Formula, Symmetry, Case, Method, Result
rhombohedral La3FeBi, "R3m, rhombohedral", "+2% biaxial strain in (0001), no Poisson relaxation", PBEsol, lowest optical phonon frequency at Γ (imaginary shown as negative) -56.39 cm^-1
orthorhombic ordered Ti2BiSb2.5As0.5, "Amm2, orthorhombic", biaxially strained by -2.4% in the (010) plane, PBEsol, lowest optical phonon frequency at Γ (imaginary shown as negative) 64.69 cm^-1
infinite-layer LaNiO2, -, biaxially strained by -2.4% in the (001) plane, PET-OMat-S (machine-learned potential), lowest optical phonon frequency at Γ (imaginary shown as negative) -98.92 cm^-1
Li5Ag3, Cmmm, -, PBEsol, lowest optical phonon frequency at Γ (imaginary shown as negative) 37.64 cm^-1
orthorhombic AuCu2Zn, "Pmmm, orthorhombic", -, PET-MAD-S 1.6 (machine-learned potential), lowest optical phonon frequency at Γ (imaginary shown as negative) 84.58 cm^-1
trigonal HgGaCl, "P3m1, trigonal", -, r2SCAN+rVV10, lowest optical phonon frequency at Γ (imaginary shown as negative) 74.25 cm^-1
tetragonal YbRu2P2, "I4/mmm, tetragonal", -, r2SCAN, lowest optical phonon frequency at Γ (imaginary shown as negative) 103.7 cm^-1
rhombohedral Sr2RhGa, "R3m, rhombohedral", -, PBEsol, "lowest optical phonon frequency at Γ (imaginary shown as negative) 71.28 cm^-1; phonon contribution to the basal-plane electrical resistivity at 300 K 22.86 μΩ cm; ρc (phonon-limited, 300 K) 33.33 μΩ cm; electron-phonon coupling parameter 0.308; average distance an electron travels between collisions at 300 K 8.159 nm"
cubic Ca3AlO, "Pm-3m, cubic", -0.5% [110] uniaxial strain, LDA, lowest optical phonon frequency at Γ (imaginary shown as negative) 145.9 cm^-1
orthorhombic B3AlP3As, "Amm2, orthorhombic", pressurized to 4.5 GPa, PBEsol, lowest optical phonon frequency at Γ (imaginary shown as negative) 28.31 cm^-1
TiPtS3Se, P3m1, +0.8% biaxial strain in the (0001) plane, rVV10, lowest optical phonon frequency at Γ (imaginary shown as negative) 34.72 cm^-1
monoclinic ordered Cs0.4Li0.6At, "C2/m, monoclinic", biaxially strained by +1.2% in the (100) plane, r2SCAN, lowest optical phonon frequency at Γ (imaginary shown as negative) 19.73 cm^-1
monoclinic ordered In0.5Al0.5Te, "C2/m, monoclinic", -, HSE06, lowest optical phonon frequency at Γ (imaginary shown as negative) -29.15 cm^-1
uzonite (As4S5), -, -, HSE06+D3(BJ), lowest optical phonon frequency at Γ (imaginary shown as negative) 34.90 cm^-1
WRu2Ni, I4/mmm, on the lattice of WCo2Ni, r2SCAN, lowest optical phonon frequency at Γ (imaginary shown as negative) 219.8 cm^-1
Cd2Zn4S3Se3, P3m1, "+1% biaxial strain in the (10-10) plane, other dimensions held", PBEsol, lowest optical phonon frequency at Γ (imaginary shown as negative) 28.02 cm^-1
Cd2SeTe, P3m1, -, PBE0+SOC, lowest optical phonon frequency at Γ (imaginary shown as negative) 33.07 cm^-1
tetragonal SrRuRhAs2, "I-4m2, tetragonal", -, PBEsol, "lowest optical phonon frequency at Γ (imaginary shown as negative) 97.02 cm^-1; phonon contribution to the basal-plane electrical resistivity at 300 K 42.50 μΩ cm; ρc (phonon-limited, 300 K) 50.38 μΩ cm; electron-phonon coupling parameter 0.479; average distance an electron travels between collisions at 300 K 4.693 nm"
AsAt3, R-3, at 6 GPa, r2SCAN+D3(BJ), lowest optical phonon frequency at Γ (imaginary shown as negative) 42.42 cm^-1
trigonal In2AlN3, "P3m1, trigonal", -, PBEsol, lowest optical phonon frequency at Γ (imaginary shown as negative) 69.84 cm^-1; average lattice thermal conductivity at 300 K 55.70 W/m-K; κ_lat ⊥ c at 300 K 62.08 W/m-K; lattice thermal conductivity in the c direction at 300 K 42.95 W/m-K; average lattice thermal conductivity of the isotopically pure crystal at 300 K 56.10 W/m-K
CsScGeBr6, P312, at 4 GPa, r2SCAN, lowest optical phonon frequency at Γ (imaginary shown as negative) -37.77 cm^-1; ε∞ (isotropic average) 4.139; direction-averaged n(0) 2.035
K3H2F, Immm, at 1.5 GPa, optB88-vdW, lowest optical phonon frequency at Γ (imaginary shown as negative) 106.3 cm^-1
BaSiN2, I-42d, +0.8% biaxial strain in the (110) plane, PBEsol, lowest optical phonon frequency at Γ (imaginary shown as negative) 72.15 cm^-1; ε∞ (isotropic average) 6.192; direction-averaged n(0) 2.488
CdCN2, R-3m, +2.4% shear strain between [11-20] and [1-100], PET-OMAD-S (machine-learned potential), lowest optical phonon frequency at Γ (imaginary shown as negative) 185.3 cm^-1
Rb3YBr6, R-3, -, HSE03, lowest optical phonon frequency at Γ (imaginary shown as negative) 33.46 cm^-1
trigonal Sn2GeSi9, "P3m1, trigonal", -, LDA, lowest optical phonon frequency at Γ (imaginary shown as negative) 41.03 cm^-1
orthorhombic AgC2N3, "Pnma, orthorhombic", "-3% uniaxial deformation along [001], cell otherwise fixed", PBEsol, lowest optical phonon frequency at Γ (imaginary shown as negative) -31.91 cm^-1; ε∞ (isotropic average) 3.756; direction-averaged n(0) 1.938
orthorhombic Nb2NiSi2, "Immm, orthorhombic", -, SevenNet-0 (machine-learned potential), lowest optical phonon frequency at Γ (imaginary shown as negative) 76.29 cm^-1
tetragonal Y3CuNi2, "P4/mmm, tetragonal", -, HSE06, lowest optical phonon frequency at Γ (imaginary shown as negative) 55.27 cm^-1
monoclinic AgZnSO4F, "C2/c, monoclinic", with the lattice vectors of NaZnSO4F, r2SCAN, lowest optical phonon frequency at Γ (imaginary shown as negative) 12.24 cm^-1
triclinic BaAu2SiTe3Se, "P1, triclinic", +0.8% [100] uniaxial strain, PBEsol, lowest optical phonon frequency at Γ (imaginary shown as negative) 22.22 cm^-1
rhombohedral CaAgSeBr, "R-3m, rhombohedral", with the lattice vectors of CaAgSeI, rVV10, lowest optical phonon frequency at Γ (imaginary shown as negative) 29.63 cm^-1